Computed values

Li$_{2}$CdSb (110) (Fm$\bar{3}$m), 4.7 Å thick film by DFT (PBEsol) → DOS within ~0.2 eV of E$_{F}$ 0.378 states/eV per atom
CoAuCuSn$_{3}$ (10$\bar{1}$0) (P$\bar{3}$m1), 10.6 Å thick film by DFT-LDA → DOS within ~0.2 eV of E$_{F}$ 0.625 states/eV per atom
MgSc5Se6 (C2/m), (010) surface, 5.7 Å film by DFT (PBEsol) → DOS within ~0.2 eV of E$_{F}$ 0.581 states/eV per atom
CaLaPd$_{2}$As$_{2}$ (11$\bar{2}$0) (P$\bar{3}$m1), 8.6 Å thick film by DFT (PBEsol) → DOS within ~0.2 eV of E$_{F}$ 0.733 states/eV per atom
Zr$_{2}$AuAl$_{2}$ (P4/mbm) by r2SCAN meta-GGA → DOS within ~0.2 eV of E$_{F}$ 0.315 states/eV per atom
Rh2Pd3, (0001) film, about 11 Å thick ({111} on the underlying cubic axes), with Cu for the outermost Rh by HSE06 hybrid DFT → DOS within ~0.2 eV of E$_{F}$ 0.812 states/eV per atom
VPt$_{4}$ (110) (I4/m), 4.3 Å thick film by HSE06 hybrid DFT → DOS within ~0.2 eV of E$_{F}$ 0.890 states/eV per atom
Mn$_{4}$Co$_{3}$Ni (100) (I4/mmm), 6.0 Å thick film by r²SCAN+rVV10 → DOS within ~0.2 eV of E$_{F}$ 0.489 states/eV per atom, largest on-site spin moment 3.769 Bohr magnetons